Relaxed structures from a DFT study of a neutral In atom on Ge's site in clean Ge(111)-2×2 with adatoms

They can include metastable forms and reference structures, such as a clean host or a free molecule. Learned potentials proposed many of the starting structures, and made any amorphous part.

A slab (Ge122H12In), relaxed in r2SCAN+rVV10 with the first 36 atoms held:
135
Lattice="13.8573 0 0 6.9286 12.0007 0 0 0 30" pbc="T T F"
H 4.619 0 6
H 11.548 0 6
H 1.155 2 6
H 8.083 2 6
H 4.619 4 6
H 11.548 4 6
H 8.083 6 6
H 15.012 6 6
H 4.619 8.001 6
H 11.548 8.001 6
H 8.083 10.001 6
H 15.012 10.001 6
Ge 4.619 0 7.54
Ge 11.548 0 7.54
Ge 1.155 2 7.54
Ge 8.083 2 7.54
Ge 4.619 4 7.54
Ge 11.548 4 7.54
Ge 8.083 6 7.54
Ge 15.012 6 7.54
Ge 4.619 8.001 7.54
Ge 11.548 8.001 7.54
Ge 8.083 10.001 7.54
Ge 15.012 10.001 7.54
Ge 0 0 8.357
Ge 6.929 0 8.357
Ge 3.464 2 8.357
Ge 10.393 2 8.357
Ge 6.929 4 8.357
Ge 13.857 4 8.357
Ge 3.464 6 8.357
Ge 10.393 6 8.357
Ge 6.929 8.001 8.357
Ge 13.857 8.001 8.357
Ge 10.393 10.001 8.357
Ge 17.322 10.001 8.357
Ge 0.006 0.008 10.793
Ge 3.457 2.002 10.793
Ge 10.391 2 10.804
Ge 6.934 4.008 10.794
Ge 13.856 3.992 10.788
Ge 3.466 5.998 10.805
Ge 10.383 5.999 10.792
Ge 6.933 7.991 10.792
Ge 13.862 8.009 10.793
Ge 10.397 10.006 10.801
Ge 17.315 9.994 10.788
Ge 13.862 11.996 10.792
Ge 2.311 0.003 11.632
Ge 5.774 2.002 11.576
Ge 12.702 1.999 11.629
Ge 9.236 4.001 11.638
Ge 16.157 3.998 11.62
Ge 5.776 5.999 11.638
Ge 12.701 6.001 11.566
Ge 9.242 8.006 11.616
Ge 16.166 7.998 11.632
Ge 5.774 10 11.565
Ge 12.707 10.004 11.628
Ge 16.169 11.993 11.618
Ge 5.777 2.009 14.005
Ge 12.703 6.001 13.993
Ge 5.773 10 13.991
Ge 2.308 0.01 14.091
Ge 12.709 1.999 14.085
Ge 9.23 4.008 14.098
Ge 16.155 3.992 14.071
Ge 5.787 5.995 14.098
Ge 9.239 7.997 14.064
Ge 16.163 8.005 14.09
Ge 12.714 10.006 14.085
Ge 16.166 11.985 14.068
Ge 4.638 0.034 14.873
Ge 8.063 1.982 14.868
Ge 15.008 2.003 14.948
Ge 4.61 3.978 14.872
Ge 11.562 4.029 14.866
Ge 14.98 5.999 14.869
Ge 4.636 8.027 14.867
Ge 11.562 7.981 14.856
Ge 8.052 10 14.857
Ge 15.014 10.002 14.947
Ge 18.488 11.975 14.864
Ge 8.094 6.022 14.95
Ge 4.665 0.091 17.331
Ge 8.033 1.946 17.306
Ge 4.595 3.926 17.311
Ge 11.581 4.079 17.319
Ge 14.906 6.008 17.324
Ge 11.617 7.949 17.307
Ge 4.667 8.068 17.319
Ge 7.997 10.021 17.308
Ge 18.528 11.909 17.317
Ge 14.984 1.993 17.422
Ge 8.134 6.071 17.403
Ge 15.022 9.986 17.422
Ge 10.391 10.018 17.74
Ge 10.407 1.988 17.758
Ge 17.289 6.012 17.761
Ge 13.849 0.008 18.269
Ge 3.418 2.015 18.273
Ge 13.847 4.002 18.283
Ge 10.406 6.048 18.264
Ge 6.944 8.026 18.274
Ge 13.858 8.019 18.275
Ge 17.316 10 18.28
Ge 13.873 11.982 18.286
In 6.935 4.035 18.431
Ge 10.388 9.982 20.133
Ge 10.355 2.004 20.159
Ge 3.491 5.975 20.162
Ge 6.839 0.15 20.794
Ge 3.619 1.996 20.781
Ge 13.758 4.137 20.779
Ge 10.548 5.986 20.766
Ge 13.77 7.843 20.762
Ge 6.836 8.136 20.775
Ge 17.477 9.983 20.775
Ge 6.837 11.841 20.756
Ge 6.828 3.821 21.043
Ge 9.291 0.089 21.324
Ge 12.588 1.986 21.313
Ge 16.204 4.1 21.32
Ge 16.202 7.9 21.323
Ge 9.281 8.088 21.311
Ge 12.587 9.996 21.301
Ge 9.279 11.9 21.299
Ge 9.286 3.903 21.395
Ge 5.659 5.999 21.399
Ge 12.683 6.007 22.038
Ge 19.616 10.005 22.038
Ge 5.697 1.914 22.157
Ge 10.381 10 22.735
Ge 10.447 1.974 22.772
Ge 17.262 6.037 22.775

A slab (Ge122H12In), relaxed in r2SCAN+rVV10 with the first 36 atoms held:
135
Lattice="13.8573 0 0 6.9286 12.0007 0 0 0 30" pbc="T T F"
H 4.619 0 6
H 11.548 0 6
H 1.155 2 6
H 8.083 2 6
H 4.619 4 6
H 11.548 4 6
H 8.083 6 6
H 15.012 6 6
H 4.619 8.001 6
H 11.548 8.001 6
H 8.083 10.001 6
H 15.012 10.001 6
Ge 4.619 0 7.54
Ge 11.548 0 7.54
Ge 1.155 2 7.54
Ge 8.083 2 7.54
Ge 4.619 4 7.54
Ge 11.548 4 7.54
Ge 8.083 6 7.54
Ge 15.012 6 7.54
Ge 4.619 8.001 7.54
Ge 11.548 8.001 7.54
Ge 8.083 10.001 7.54
Ge 15.012 10.001 7.54
Ge 0 0 8.357
Ge 6.929 0 8.357
Ge 3.464 2 8.357
Ge 10.393 2 8.357
Ge 6.929 4 8.357
Ge 13.857 4 8.357
Ge 3.464 6 8.357
Ge 10.393 6 8.357
Ge 6.929 8.001 8.357
Ge 13.857 8.001 8.357
Ge 10.393 10.001 8.357
Ge 17.322 10.001 8.357
Ge 0.012 0.006 10.797
Ge 3.455 1.998 10.778
Ge 10.394 2 10.809
Ge 6.935 4.007 10.778
Ge 13.868 3.993 10.796
Ge 3.465 6 10.809
Ge 10.382 5.994 10.797
Ge 6.93 7.988 10.796
Ge 13.859 8.013 10.796
Ge 10.393 10 10.809
Ge 17.309 10.005 10.796
Ge 13.861 11.994 10.776
Ge 5.773 2.002 11.481
Ge 2.314 0.002 11.648
Ge 9.231 0.004 11.643
Ge 12.706 2.001 11.635
Ge 2.314 3.998 11.643
Ge 9.234 3.997 11.648
Ge 5.774 5.995 11.643
Ge 12.703 6.002 11.569
Ge 9.236 7.998 11.635
Ge 16.165 8.004 11.637
Ge 12.702 10.009 11.643
Ge 19.629 10.001 11.569
In 5.775 1.999 14.008
Ge 12.708 6.001 13.995
Ge 5.77 9.996 13.995
Ge 12.72 1.998 14.096
Ge 9.275 4.007 14.116
Ge 16.147 4.019 14.109
Ge 5.768 6.027 14.109
Ge 9.231 7.984 14.096
Ge 16.158 8.016 14.099
Ge 12.694 9.975 14.108
Ge 9.214 11.972 14.116
Ge 16.193 11.995 14.108
Ge 8.153 2.01 14.925
Ge 11.596 4.042 14.877
Ge 4.579 4.07 14.93
Ge 14.962 6.025 14.879
Ge 11.557 7.955 14.876
Ge 18.48 8.056 14.879
Ge 8.023 9.98 14.876
Ge 11.504 11.945 14.925
Ge 18.511 11.97 14.876
Ge 1.162 2.002 14.957
Ge 8.078 5.995 14.958
Ge 15.003 10.016 14.959
Ge 11.596 4.08 17.331
Ge 14.918 6.008 17.334
Ge 11.59 7.924 17.33
Ge 18.516 8.085 17.334
Ge 7.99 9.999 17.331
Ge 18.521 11.926 17.33
Ge 4.646 0.055 17.362
Ge 8.022 2.004 17.362
Ge 15.01 2.002 17.433
Ge 4.647 3.952 17.364
Ge 8.083 6.003 17.433
Ge 15.01 10.004 17.435
Ge 10.405 2.009 17.794
Ge 17.308 6.024 17.798
Ge 10.379 9.994 17.794
Ge 6.928 0.001 18.302
Ge 13.857 0.011 18.298
Ge 3.452 2.007 18.301
Ge 6.929 4.014 18.301
Ge 13.861 4.002 18.304
Ge 10.383 6.006 18.298
Ge 6.925 7.999 18.304
Ge 13.853 8.018 18.302
Ge 17.309 10.013 18.302
Ge 10.386 2.005 20.189
Ge 17.314 6.014 20.191
Ge 10.392 10.009 20.189
Ge 6.841 0.152 20.806
Ge 3.62 2.006 20.802
Ge 6.845 3.868 20.802
Ge 13.769 4.154 20.806
Ge 10.554 6.002 20.798
Ge 13.769 7.866 20.803
Ge 6.84 8.154 20.806
Ge 17.482 10.009 20.803
Ge 20.704 11.862 20.798
Ge 9.287 0.106 21.349
Ge 12.596 2.009 21.345
Ge 16.215 4.108 21.346
Ge 5.657 6.013 21.346
Ge 9.284 8.097 21.345
Ge 12.586 10.011 21.349
Ge 9.29 3.913 21.352
Ge 16.21 7.926 21.357
Ge 9.288 11.912 21.352
Ge 5.764 2.017 22.059
Ge 12.692 6.016 22.063
Ge 19.622 10.017 22.063
Ge 10.405 2.01 22.8
Ge 17.309 6.022 22.798
Ge 10.378 9.995 22.801

A slab (Ge122H12In, net moment 1 μB), relaxed in r2SCAN+rVV10 with the first 36 atoms held:
135
Lattice="13.8573 0 0 6.9286 12.0007 0 0 0 30" pbc="T T F"
H 4.619 0 6
H 11.548 0 6
H 1.155 2 6
H 8.083 2 6
H 4.619 4 6
H 11.548 4 6
H 8.083 6 6
H 15.012 6 6
H 4.619 8.001 6
H 11.548 8.001 6
H 8.083 10.001 6
H 15.012 10.001 6
Ge 4.619 0 7.54
Ge 11.548 0 7.54
Ge 1.155 2 7.54
Ge 8.083 2 7.54
Ge 4.619 4 7.54
Ge 11.548 4 7.54
Ge 8.083 6 7.54
Ge 15.012 6 7.54
Ge 4.619 8.001 7.54
Ge 11.548 8.001 7.54
Ge 8.083 10.001 7.54
Ge 15.012 10.001 7.54
Ge 0 0 8.357
Ge 6.929 0 8.357
Ge 3.464 2 8.357
Ge 10.393 2 8.357
Ge 6.929 4 8.357
Ge 13.857 4 8.357
Ge 3.464 6 8.357
Ge 10.393 6 8.357
Ge 6.929 8.001 8.357
Ge 13.857 8.001 8.357
Ge 10.393 10.001 8.357
Ge 17.322 10.001 8.357
Ge 13.86 0.01 10.792
Ge 3.458 2.001 10.792
Ge 10.391 2.001 10.803
Ge 6.935 4.009 10.792
Ge 13.86 3.991 10.792
Ge 3.465 6 10.802
Ge 10.383 5.999 10.792
Ge 6.931 7.997 10.792
Ge 13.86 8.006 10.792
Ge 10.393 10.002 10.802
Ge 17.312 10.003 10.792
Ge 13.864 11.994 10.792
Ge 2.309 0.002 11.623
Ge 9.238 0 11.632
Ge 5.778 2 11.567
Ge 12.7 2 11.63
Ge 2.308 3.998 11.624
Ge 9.239 4 11.631
Ge 5.776 6 11.624
Ge 12.701 5.997 11.567
Ge 9.238 8 11.621
Ge 16.167 8.001 11.621
Ge 12.705 10.001 11.623
Ge 19.629 10.004 11.567
Ge 5.786 2 13.995
Ge 12.697 5.99 13.995
Ge 19.625 10.011 13.995
Ge 2.304 0.008 14.079
Ge 12.701 2 14.087
Ge 2.304 3.992 14.079
Ge 9.237 4.005 14.09
Ge 5.784 6.003 14.079
Ge 9.235 7.996 14.075
Ge 16.164 8.005 14.075
Ge 12.713 9.999 14.079
Ge 16.166 11.996 14.091
Ge 4.635 0.026 14.847
Ge 4.636 3.972 14.847
Ge 14.981 6 14.85
Ge 8.061 1.999 14.879
Ge 15.006 1.999 14.929
Ge 11.56 4.021 14.883
Ge 8.087 6.003 14.93
Ge 4.636 8.027 14.851
Ge 11.565 7.972 14.851
Ge 8.052 10 14.85
Ge 15.016 9.996 14.93
Ge 18.489 11.979 14.884
Ge 4.66 0.069 17.301
Ge 8.033 2.001 17.336
Ge 4.661 3.933 17.301
Ge 11.577 4.056 17.339
Ge 14.92 6 17.304
Ge 11.591 7.92 17.304
Ge 18.519 8.082 17.305
Ge 7.992 10.004 17.304
Ge 18.506 11.946 17.34
Ge 14.987 2.001 17.398
Ge 8.094 6.014 17.399
Ge 15.023 9.988 17.399
Ge 17.318 6.005 17.723
Ge 10.391 9.993 17.723
Ge 10.401 2 17.91
Ge 3.442 2 18.215
Ge 6.937 4.015 18.229
Ge 13.866 11.986 18.228
Ge 0.001 0.001 18.27
Ge 13.858 3.999 18.268
Ge 10.39 6.001 18.271
Ge 6.931 7.996 18.26
Ge 13.86 8.006 18.261
Ge 17.318 10 18.273
Ge 17.306 6.029 20.12
Ge 10.376 9.997 20.12
Ge 10.391 2.008 20.304
Ge 3.483 2.007 20.718
Ge 6.944 4.019 20.725
Ge 13.875 11.994 20.726
Ge 13.763 4.127 20.766
Ge 10.537 6.003 20.768
Ge 13.766 7.838 20.764
Ge 6.841 8.173 20.764
Ge 17.465 10.011 20.77
Ge 20.69 11.882 20.767
Ge 16.197 4.138 21.297
Ge 5.639 6.049 21.296
Ge 16.209 7.921 21.284
Ge 9.283 8.092 21.278
Ge 12.567 9.961 21.296
Ge 9.266 11.874 21.304
Ge 12.642 2.004 21.403
Ge 9.314 0.061 21.463
Ge 5.793 2.005 21.451
Ge 9.312 3.95 21.463
Ge 12.689 5.987 22.006
Ge 19.618 10.018 22.007
Ge 17.309 6.022 22.732
Ge 10.382 9.984 22.732
In 10.449 2.006 23.188

A slab (Ge122H12In, net moment 1 μB), relaxed in r2SCAN+rVV10 with the first 36 atoms held:
135
Lattice="13.8573 0 0 6.9286 12.0007 0 0 0 30" pbc="T T F"
H 4.619 0 6
H 11.548 0 6
H 1.155 2 6
H 8.083 2 6
H 4.619 4 6
H 11.548 4 6
H 8.083 6 6
H 15.012 6 6
H 4.619 8.001 6
H 11.548 8.001 6
H 8.083 10.001 6
H 15.012 10.001 6
Ge 4.619 0 7.54
Ge 11.548 0 7.54
Ge 1.155 2 7.54
Ge 8.083 2 7.54
Ge 4.619 4 7.54
Ge 11.548 4 7.54
Ge 8.083 6 7.54
Ge 15.012 6 7.54
Ge 4.619 8.001 7.54
Ge 11.548 8.001 7.54
Ge 8.083 10.001 7.54
Ge 15.012 10.001 7.54
Ge 0 0 8.357
Ge 6.929 0 8.357
Ge 3.464 2 8.357
Ge 10.393 2 8.357
Ge 6.929 4 8.357
Ge 13.857 4 8.357
Ge 3.464 6 8.357
Ge 10.393 6 8.357
Ge 6.929 8.001 8.357
Ge 13.857 8.001 8.357
Ge 10.393 10.001 8.357
Ge 17.322 10.001 8.357
Ge 13.861 0.01 10.793
Ge 3.457 2 10.792
Ge 10.392 2 10.803
Ge 6.936 4.009 10.792
Ge 13.858 3.991 10.79
Ge 3.465 5.999 10.804
Ge 10.382 5.999 10.792
Ge 6.93 7.998 10.793
Ge 13.861 8.006 10.792
Ge 10.394 10.002 10.803
Ge 17.311 10.002 10.793
Ge 13.865 11.995 10.79
Ge 2.31 0.001 11.626
Ge 9.239 0 11.632
Ge 5.777 2 11.563
Ge 12.701 2 11.63
Ge 9.239 3.999 11.632
Ge 16.163 3.997 11.622
Ge 5.777 6 11.624
Ge 12.701 5.998 11.564
Ge 9.237 7.999 11.622
Ge 16.166 7.999 11.624
Ge 12.708 10.003 11.622
Ge 19.628 10.005 11.568
Ge 5.784 2 13.99
Ge 12.697 5.991 13.99
Ge 19.624 10.012 13.997
Ge 2.306 0.007 14.083
Ge 12.701 2 14.087
Ge 9.238 4.004 14.091
Ge 16.155 3.988 14.077
Ge 5.787 6.001 14.081
Ge 9.234 7.994 14.076
Ge 16.163 8.001 14.079
Ge 12.719 10.002 14.077
Ge 16.166 11.995 14.091
Ge 4.629 3.971 14.837
Ge 4.637 8.026 14.848
Ge 11.568 7.978 14.839
Ge 8.051 9.998 14.849
Ge 4.64 0.026 14.851
Ge 8.056 1.999 14.875
Ge 15.004 1.995 14.936
Ge 11.563 4.024 14.881
Ge 8.09 5.999 14.937
Ge 14.977 5.995 14.855
Ge 15.02 9.995 14.936
Ge 18.487 11.982 14.889
Ge 4.667 0.067 17.309
Ge 7.994 2.008 17.33
Ge 4.641 3.936 17.286
Ge 11.592 4.09 17.335
Ge 14.916 5.989 17.311
Ge 11.597 7.939 17.286
Ge 18.523 8.087 17.3
Ge 7.984 10.004 17.302
Ge 18.486 11.982 17.349
Ge 14.986 1.987 17.407
Ge 8.103 6.004 17.408
Ge 15.034 9.98 17.408
Ge 17.316 6.013 17.72
Ge 10.383 9.999 17.722
Ge 10.356 2.075 17.888
Ge 3.443 1.995 18.22
Ge 6.901 4.017 18.226
Ge 13.875 11.975 18.242
Ge 13.863 3.983 18.289
Ge 10.411 6.034 18.272
Ge 6.935 7.987 18.251
Ge 13.862 8 18.261
Ge 17.331 10.003 18.281
Ge 20.777 11.993 18.285
Ge 17.247 5.986 20.116
Ge 10.422 10.012 20.119
Ge 10.623 1.605 20.209
Ge 3.46 1.963 20.724
Ge 6.836 3.981 20.717
Ge 13.912 11.987 20.745
Ge 13.736 4.077 20.791
Ge 10.624 6.085 20.759
Ge 13.805 7.828 20.765
Ge 6.86 8.123 20.753
Ge 17.531 9.898 20.775
Ge 6.883 11.782 20.782
In 9.372 3.87 21.321
Ge 16.18 4.091 21.307
Ge 5.596 6.02 21.268
Ge 16.219 7.878 21.301
Ge 9.314 8.101 21.26
Ge 12.604 9.942 21.299
Ge 9.29 11.838 21.321
Ge 12.699 1.874 21.449
Ge 5.755 1.963 21.464
Ge 16.321 11.929 21.466
Ge 12.737 6.001 22.018
Ge 5.8 9.946 22.036
Ge 3.453 5.981 22.732
Ge 10.412 9.954 22.732
Ge 10.476 1.878 22.847

A slab (Ge122H12In, net moment 1 μB), relaxed in r2SCAN+rVV10 with the first 36 atoms held:
135
Lattice="13.8573 0 0 6.9286 12.0007 0 0 0 30" pbc="T T F"
H 4.619 0 6
H 11.548 0 6
H 1.155 2 6
H 8.083 2 6
H 4.619 4 6
H 11.548 4 6
H 8.083 6 6
H 15.012 6 6
H 4.619 8.001 6
H 11.548 8.001 6
H 8.083 10.001 6
H 15.012 10.001 6
Ge 4.619 0 7.54
Ge 11.548 0 7.54
Ge 1.155 2 7.54
Ge 8.083 2 7.54
Ge 4.619 4 7.54
Ge 11.548 4 7.54
Ge 8.083 6 7.54
Ge 15.012 6 7.54
Ge 4.619 8.001 7.54
Ge 11.548 8.001 7.54
Ge 8.083 10.001 7.54
Ge 15.012 10.001 7.54
Ge 0 0 8.357
Ge 6.929 0 8.357
Ge 3.464 2 8.357
Ge 10.393 2 8.357
Ge 6.929 4 8.357
Ge 13.857 4 8.357
Ge 3.464 6 8.357
Ge 10.393 6 8.357
Ge 6.929 8.001 8.357
Ge 13.857 8.001 8.357
Ge 10.393 10.001 8.357
Ge 17.322 10.001 8.357
Ge 0.004 0.009 10.792
Ge 3.458 2.003 10.793
Ge 10.389 2.002 10.804
Ge 6.933 4.009 10.794
Ge 13.856 3.993 10.788
Ge 3.467 5.998 10.804
Ge 10.382 6 10.793
Ge 6.933 7.992 10.792
Ge 13.862 8.009 10.792
Ge 10.395 10.006 10.801
Ge 17.315 9.997 10.788
Ge 13.862 11.997 10.793
Ge 2.31 0.004 11.626
Ge 5.776 2.003 11.576
Ge 12.7 2 11.624
Ge 9.235 4.002 11.638
Ge 16.159 3.999 11.618
Ge 5.778 5.999 11.638
Ge 12.701 6.001 11.564
Ge 9.241 8.005 11.617
Ge 16.168 7.997 11.623
Ge 5.776 10 11.564
Ge 12.706 10.003 11.626
Ge 16.17 11.993 11.618
Ge 5.78 2.01 14.008
Ge 12.702 6 13.991
Ge 5.775 10 13.991
Ge 2.307 0.011 14.083
Ge 12.703 2 14.08
Ge 9.228 4.01 14.099
Ge 16.155 3.993 14.069
Ge 5.788 5.996 14.1
Ge 9.236 7.997 14.068
Ge 16.167 8.001 14.078
Ge 12.714 10.004 14.084
Ge 16.167 11.988 14.069
Ge 11.563 7.977 14.85
Ge 4.638 0.031 14.859
Ge 8.067 1.982 14.866
Ge 15.004 2.002 14.929
Ge 4.613 3.976 14.866
Ge 11.561 4.027 14.86
Ge 14.981 5.998 14.858
Ge 4.637 8.025 14.86
Ge 8.057 10.002 14.85
Ge 15.02 9.993 14.928
Ge 18.491 11.972 14.858
Ge 8.095 6.019 14.956
Ge 4.666 0.084 17.319
Ge 8.049 1.944 17.31
Ge 4.585 3.942 17.31
Ge 11.578 4.077 17.317
Ge 14.898 6.009 17.317
Ge 11.611 7.946 17.305
Ge 4.668 8.066 17.317
Ge 8.003 10.031 17.306
Ge 18.539 11.907 17.317
Ge 14.966 1.997 17.401
Ge 8.131 6.087 17.417
Ge 15.03 9.96 17.399
Ge 10.425 1.97 17.744
Ge 17.28 6.012 17.744
Ge 10.398 10.008 17.728
Ge 3.406 2.009 18.213
Ge 13.894 11.955 18.21
Ge 0.006 0.005 18.259
Ge 13.849 4 18.262
Ge 10.41 6.036 18.259
Ge 6.95 8.036 18.26
Ge 13.858 8.008 18.258
Ge 17.324 9.993 18.261
In 6.936 4.015 18.387
Ge 10.376 10.003 20.13
Ge 10.365 2.041 20.154
Ge 3.49 6.01 20.155
Ge 6.92 0.038 20.719
Ge 3.493 2.019 20.721
Ge 13.76 4.155 20.765
Ge 10.574 6.025 20.767
Ge 13.774 7.853 20.753
Ge 6.848 8.171 20.768
Ge 17.496 10.002 20.763
Ge 20.684 11.863 20.754
Ge 6.916 3.999 21.033
Ge 9.34 0.103 21.321
Ge 12.605 2.004 21.295
Ge 16.196 4.145 21.321
Ge 16.207 7.928 21.298
Ge 9.288 8.097 21.303
Ge 12.577 9.975 21.302
Ge 9.266 11.89 21.309
Ge 9.356 3.929 21.422
Ge 5.638 6.072 21.424
Ge 5.753 1.972 21.634
Ge 12.71 6.012 22.029
Ge 19.631 10.015 22.029
Ge 10.387 9.997 22.746
Ge 10.483 1.98 22.783
Ge 17.249 6.074 22.785

A slab (Ge122H12In), relaxed in r2SCAN+rVV10 with the first 36 atoms held:
135
Lattice="13.8573 0 0 6.9286 12.0007 0 0 0 30" pbc="T T F"
H 4.619 0 6
H 11.548 0 6
H 1.155 2 6
H 8.083 2 6
H 4.619 4 6
H 11.548 4 6
H 8.083 6 6
H 15.012 6 6
H 4.619 8.001 6
H 11.548 8.001 6
H 8.083 10.001 6
H 15.012 10.001 6
Ge 4.619 0 7.54
Ge 11.548 0 7.54
Ge 1.155 2 7.54
Ge 8.083 2 7.54
Ge 4.619 4 7.54
Ge 11.548 4 7.54
Ge 8.083 6 7.54
Ge 15.012 6 7.54
Ge 4.619 8.001 7.54
Ge 11.548 8.001 7.54
Ge 8.083 10.001 7.54
Ge 15.012 10.001 7.54
Ge 0 0 8.357
Ge 6.929 0 8.357
Ge 3.464 2 8.357
Ge 10.393 2 8.357
Ge 6.929 4 8.357
Ge 13.857 4 8.357
Ge 3.464 6 8.357
Ge 10.393 6 8.357
Ge 6.929 8.001 8.357
Ge 13.857 8.001 8.357
Ge 10.393 10.001 8.357
Ge 17.322 10.001 8.357
Ge 13.86 0.013 10.796
Ge 3.461 1.998 10.797
Ge 10.39 2.005 10.787
Ge 6.94 4.007 10.777
Ge 13.862 3.993 10.796
Ge 3.472 6 10.81
Ge 10.382 5.993 10.778
Ge 6.933 7.992 10.796
Ge 13.861 8.002 10.797
Ge 10.389 9.994 10.81
Ge 17.309 10.005 10.796
Ge 13.861 11.993 10.795
Ge 2.308 0.001 11.637
Ge 9.235 0.008 11.638
Ge 5.779 2.004 11.579
Ge 12.698 2.007 11.639
Ge 2.31 3.999 11.634
Ge 9.237 4.001 11.569
Ge 5.784 5.999 11.642
Ge 12.697 5.998 11.58
Ge 9.235 7.991 11.642
Ge 16.167 8.003 11.637
Ge 12.703 10 11.634
Ge 19.629 10.005 11.57
Ge 5.752 1.962 14.012
Ge 12.746 6 14.013
Ge 19.626 10.01 13.999
Ge 2.3 0.003 14.097
Ge 12.74 2.004 14.102
Ge 2.315 3.991 14.094
In 9.232 4.011 14.128
Ge 5.772 6.026 14.106
Ge 9.217 8.016 14.107
Ge 16.169 8.011 14.097
Ge 12.708 9.991 14.094
Ge 16.145 11.97 14.102
Ge 4.607 0.006 14.876
Ge 7.987 1.917 14.924
Ge 4.644 3.975 14.869
Ge 11.668 4.042 14.924
Ge 15.013 6.014 14.877
Ge 11.557 7.966 14.87
Ge 18.478 8.054 14.876
Ge 8.037 10.027 14.876
Ge 18.481 11.992 14.869
Ge 1.172 1.999 14.959
Ge 8.026 6.099 15.026
Ge 15.004 9.985 14.958
Ge 4.661 0.074 17.332
Ge 4.664 3.928 17.324
Ge 14.927 6.001 17.333
Ge 11.589 7.925 17.325
Ge 18.519 8.088 17.331
Ge 7.988 10.008 17.332
Ge 18.515 11.934 17.323
Ge 7.974 1.974 17.354
Ge 15.011 2.007 17.436
Ge 11.625 4.082 17.354
Ge 15.006 10.005 17.436
Ge 8.059 6.042 17.47
Ge 10.384 2.015 17.754
Ge 17.323 6.01 17.766
Ge 10.384 10.004 17.767
Ge 13.852 0.019 18.292
Ge 3.457 2.007 18.291
Ge 6.928 4.015 18.294
Ge 13.875 4.004 18.334
Ge 10.38 6.008 18.294
Ge 6.912 8.03 18.343
Ge 13.855 8.01 18.293
Ge 17.308 10.015 18.292
Ge 13.846 11.987 18.334
Ge 10.38 2.016 20.153
Ge 17.318 6.012 20.162
Ge 10.38 10.012 20.163
Ge 6.828 0.147 20.825
Ge 3.624 2.006 20.792
Ge 6.836 3.868 20.794
Ge 13.777 4.161 20.826
Ge 10.552 6.014 20.793
Ge 13.769 7.863 20.793
Ge 6.826 8.177 20.83
Ge 17.482 10.014 20.791
Ge 20.692 11.868 20.792
Ge 9.28 0.107 21.326
Ge 12.586 2.016 21.326
Ge 9.283 3.922 21.326
Ge 16.222 4.107 21.339
Ge 5.661 6.02 21.337
Ge 16.215 7.921 21.328
Ge 9.277 8.106 21.336
Ge 12.58 10.004 21.34
Ge 9.28 11.919 21.33
Ge 5.757 2.022 22.065
Ge 12.688 6.025 22.067
Ge 19.605 10.043 22.081
Ge 10.386 2.011 22.759
Ge 17.322 6.018 22.768
Ge 10.377 10.006 22.769
